low-density amorphous InGaZnO4 (4.75 g/cm³), O atom (bonded to 1 In and 2 Ga; 2.95 Å from the defect) at an O vacancy holding two H (charge 0; as two H on metals; the missing O was bonded to 1 In and 3 Zn; nearest metals Zn at 1.9 Å, In at 2.0 Å, Zn at 2.1 Å, Zn at 2.9 Å and Zn at 3.1 Å) | HSE06 on r2SCAN geometries (remark: such values missed their lab check; a learned potential made the glass) | nuclear quadrupole coupling constant C_Q of ¹⁷O: 6.37 MHz